Calculated properties

Calculations on cubic Ba2Sn in Fm-3m, no. 225 with r2SCAN yield a bulk modulus B0 of 21 GPa.

With r2SCAN+U, we obtain for BaLaMnF7 in P212121 a cell volume per atom of 15 Å3/atom.

Calculations on orthorhombic V3B4 in Immm, no. 71 with isotropic Eliashberg theory in r2SCAN yield a Tc (iso. Eliashberg, r2SCAN) of 0.0 K.

With r2SCAN+rVV10, we obtain for orthorhombic Nb2Te5 in Cmcm, no. 63 (remark: the magnetic order is undecided) a magnetization M of 0.0 μB/atom.

Calculations on rhombohedral BaLa3O3 in R3m, no. 160 with r2SCAN yield a cell volume per atom of 22 Å3/atom.

With r2SCAN+rVV10, we obtain for monoclinic Co2FeRuS5 in C2/m, no. 12 a magnetization M of 0.0 μB/atom.

With HSE06, we obtain for orthorhombic KMnO4 in Pnna, no. 52 a heat of formation of -1.1 eV atom⁻¹. In experiments on KMnO4 (Pnma), the formation enthalpy is -837.2 kJ/mol (298.15 K).

With HSE06, we obtain for trigonal NiCoMnMo4B7N7SeS7Cl6 in P3, no. 143 a calculated smallest direct gap of 1.31 eV.

With the RPA on formation and cohesion (on r2SCAN's orbitals), we obtain for tetragonal La2Sn2Te in I4/mmm, no. 139 (remark: from white Sn) an energy of formation from the elements within the RPA of -1.12 eV atom⁻¹.

With r2SCAN, we obtain for orthorhombic Ca3TeSe2 in Fddd, no. 70 a magnetization M of 0.0 μB/atom.

Calculations on orthorhombic Ba4Mg5In2P8 in Fddd, no. 70 with HSEsol yield a cell volume per atom of 24 Å3/atom.

With r2SCAN, we obtain for rhombohedral TaRe2C2 in R-3m, no. 166 a magnetization M of 0.0 μB/atom.